Computed values

AlAuSe2 (Pmn2_1, No. 31), 2D sheet, N = 4 layers; PBE+D3(BJ); average nearest-neighbour interatomic distance: 2.449 Å; thickness t measured between outermost atomic centres: 19.66 Å; average spacing between adjacent layers: 5.427 Å
GaAlP2 (R3m), neutral Al-on-P antisite (next to 1 Al and 3 Ga), 28-atom cell, from the pure elements; r²SCAN (remark: doubtful: it includes the strain energy of another functional's geometry); energy of formation: 3.9 eV
Al2O3 (Pnnm), (010) surface, 9.7 Å film; PBE; electron affinity: 4.2 eV; vs experimental value: Al2O3 (amorphous): electron affinity = 3 eV
TiHf4C2N3 (Cm, No. 8), neutral N monovacancy (site 1 of 3), supercell size: 30 atoms, reference: pure elements; r²SCAN (remark: doubtful); energy of formation: 3.6 eV